a collision-limit estimate on ωB97M-V//PBE0-D3(BJ) gives the gas-phase reaction [ZnCl(OiPr)]2 → 2 ZnCl(OiPr) (remark: not checked against measurements) a log10 of an upper bound on the high-pressure rate constant in s⁻¹ (200 °C) of -2.2, a log10 of an upper bound on the high-pressure rate constant in s⁻¹ (300 °C) of 1.6 and a log10 of an upper bound on the high-pressure rate constant in s⁻¹ (400 °C) of 4.2.
a collision-limit estimate on r²SCAN-D4//PBE0-D3(BJ) gives the gas-phase reaction ReI2 → ReI + I (remark: not checked against measurements; a ground state's spin is unsure) a log10 of an upper bound on the high-pressure rate constant in s⁻¹ (200 °C) of -19.5, a log10 of an upper bound on the high-pressure rate constant in s⁻¹ (300 °C) of -13.1 and a log10 of an upper bound on the high-pressure rate constant in s⁻¹ (400 °C) of -8.7.
a collision-limit estimate on CCSD(T)//PBE0-D3(BJ) predicts that the gas-phase reaction SiH3(NMe2) → SiH3 + NMe2 (remark: not checked against measurements) has a log10 of an upper bound on the high-pressure rate constant in s⁻¹ (200 °C) of -22.6, a log10 of an upper bound on the high-pressure rate constant in s⁻¹ (300 °C) of -15.5 and a log10 of an upper bound on the high-pressure rate constant in s⁻¹ (400 °C) of -10.4.
a collision-limit estimate on PBE0-D3(BJ) predicts that the gas-phase reaction ReEt(CO)5 → ReEt(CO)4 + CO (remark: not checked against measurements) has a log10 of an upper bound on the high-pressure rate constant in s⁻¹ (200 °C) of 3.0, a log10 of an upper bound on the high-pressure rate constant in s⁻¹ (300 °C) of 5.5 and a log10 of an upper bound on the high-pressure rate constant in s⁻¹ (400 °C) of 7.3.
a collision-limit estimate on ωB97M-V//PBE0-D3(BJ) gives the gas-phase reaction ZrCp2(OEt)2 → ZrCp2(OEt) + OEt (remark: not checked against measurements) a log10 of an upper bound on the high-pressure rate constant in s⁻¹ (200 °C) of -22.1, a log10 of an upper bound on the high-pressure rate constant in s⁻¹ (300 °C) of -14.6 and a log10 of an upper bound on the high-pressure rate constant in s⁻¹ (400 °C) of -9.3.
a collision-limit estimate on ωB97M-V//PBE0-D3(BJ) predicts that the gas-phase reaction ZnH(vinyl) → ZnH + vinyl (remark: not checked against measurements) has a log10 of an upper bound on the high-pressure rate constant in s⁻¹ (200 °C) of -19.6, a log10 of an upper bound on the high-pressure rate constant in s⁻¹ (300 °C) of -13.1 and a log10 of an upper bound on the high-pressure rate constant in s⁻¹ (400 °C) of -8.5.
a collision-limit estimate on CCSD(T)//PBE0-D3(BJ) gives the gas-phase reaction HfF3(OH) → HfF2(OH) + F (remark: not checked against measurements) a log10 of an upper bound on the high-pressure rate constant in s⁻¹ (200 °C) of -57.0, a log10 of an upper bound on the high-pressure rate constant in s⁻¹ (300 °C) of -44.1 and a log10 of an upper bound on the high-pressure rate constant in s⁻¹ (400 °C) of -35.0.
a collision-limit estimate on r²SCAN-D4//PBE0-D3(BJ) predicts that the gas-phase reaction TeMe(iBu) → TeMe + iBu (remark: not checked against measurements; spin-orbit coupling is treated only roughly) has a log10 of an upper bound on the high-pressure rate constant in s⁻¹ (200 °C) of -2.3, a log10 of an upper bound on the high-pressure rate constant in s⁻¹ (300 °C) of 1.4 and a log10 of an upper bound on the high-pressure rate constant in s⁻¹ (400 °C) of 4.1.
a collision-limit estimate on ωB97M(2)//PBE0-D3(BJ) gives the gas-phase reaction BiH2Et → BiH2 + Et (remark: not checked against measurements) a log10 of an upper bound on the high-pressure rate constant in s⁻¹ (200 °C) of -2.7, a log10 of an upper bound on the high-pressure rate constant in s⁻¹ (300 °C) of 1.0 and a log10 of an upper bound on the high-pressure rate constant in s⁻¹ (400 °C) of 3.6.
a collision-limit estimate on r²SCAN-D4//PBE0-D3(BJ) gives the gas-phase reaction Si(OMe)3(dmp) → Si(OMe)3 + dmp (dmp: 3-dimethylaminopropyl) (remark: not checked against measurements) a log10 of an upper bound on the high-pressure rate constant in s⁻¹ (200 °C) of -18.0, a log10 of an upper bound on the high-pressure rate constant in s⁻¹ (300 °C) of -11.1 and a log10 of an upper bound on the high-pressure rate constant in s⁻¹ (400 °C) of -6.3.
a collision-limit estimate on ωB97M-V//PBE0-D3(BJ) predicts that the gas-phase reaction TiCp2Me2 → TiCpMe2 + Cp (remark: not checked against measurements; unsure, as CCSD(T) disagrees) has a log10 of an upper bound on the high-pressure rate constant in s⁻¹ (200 °C) of -10.9, a log10 of an upper bound on the high-pressure rate constant in s⁻¹ (300 °C) of -5.2 and a log10 of an upper bound on the high-pressure rate constant in s⁻¹ (400 °C) of -1.1.
a collision-limit estimate on ωB97M-V//PBE0-D3(BJ) gives the gas-phase reaction GaCl2(hmds) → GaCl2 + hmds (hmds: bis(trimethylsilyl)amido) (remark: not checked against measurements) a log10 of an upper bound on the high-pressure rate constant in s⁻¹ (200 °C) of -21.5, a log10 of an upper bound on the high-pressure rate constant in s⁻¹ (300 °C) of -14.2 and a log10 of an upper bound on the high-pressure rate constant in s⁻¹ (400 °C) of -9.0.